Computed values

At the HSE06 level, Sr₂ScO₄ [#139] (remark: without LO-TO splitting) shows a highest Γ-point phonon frequency of 575 cm-1.
At the r²SCAN level, RaCu₂Cl₆ [#71] (remark: doubtful: it relaxed to a cell whose proportions differ from the given one's by over 8%; without LO-TO splitting) shows a highest Γ-point phonon frequency of 365 cm-1.
At the CAM-B3LYP level, Cd₂AsI [#122] (P = 1 GPa) (remark: without LO-TO splitting) shows a highest Γ-point phonon frequency of 258 cm-1.
According to PBEsol, Ta₄C [#141] (remark: without LO-TO splitting) has a highest Γ-point phonon frequency of 626 cm-1.
According to SevenNet-l3i5 (machine-learned potential), Cs₂NaZnF₆ [#225] (P = 4 GPa) (remark: without LO-TO splitting) has a highest Γ-point phonon frequency of 389 cm-1.
According to HSE06+D3, IBrCl₂ [#2] (P = 2 GPa) (remark: without LO-TO splitting) has a highest Γ-point phonon frequency of 331 cm-1.
At the PBEsol level, CsCl-type ruthenium aluminide (strained +1.5% in shear between [001] and [110]) (remark: without LO-TO splitting) shows a highest Γ-point phonon frequency of 334 cm-1.
At the PET-OMat-S (machine-learned potential) level, In2GeBi2 [C2/m] (on the lattice of In2SnBi2) (remark: without LO-TO splitting) shows a highest Γ-point phonon frequency of 107 cm-1.